DFT results

We ran HSE06 ΔSCF on r2SCAN+rVV10 geometries on a C atom (in C12H31MoN4; bonded to 3 H and N; one of 4 alike) of the adsorbed product of the step O-H* + Mo(NtBu)2(NMe2)2 → O-Mo(NtBu)(NHtBu)(NMe2)2* on OH-terminated α-cristobalite SiO<sub>2</sub>(101) bearing 4.9 single Si–OH groups per square nanometer (coverage 0.61 per nm²) (remark: its lab check passed, but had no case like this; the product may have lower forms) and found that its C 1s core-electron binding energy (CEBE) from the adsorbate-free substrate's vacuum level on a scale anchored to one measured line is 290.67 eV.

When a Ga atom (bonded to 4 O; 3.66 Å from the defect) at an O vacancy (charge 0; the missing O was bonded to 2 In and 1 Ga; nearest metals Ga at 1.2 Å, In at 1.8 Å, In at 2.6 Å, Ga at 3.3 Å and Zn at 3.6 Å) in low-density a-InGaZnO<sub>4</sub> (ρ = 5.53 g/cm³) is calculated with r²SCAN (remark: not checked against measurements; a learned potential made the glass; with the core hole its sign may differ), the Ga 1s BE shift (initial state only) vs. mean Ga BE of the defect-free film is -0.10 eV and the ΔE<sub>B</sub>(Ga 1s, initial state) with respect to the same site in the defect-free cell is -0.31 eV.